DFT results

crystal; case; method; mean distance from O to 2 Zr neighbours (for the defect's O, 72-site cell, one k-point) [Å]
baddeleyite (zirconium dioxide); O interstitial (O_i), defect charge -2, C1 point symmetry; PBEsol at r2SCAN's lattice; 2.117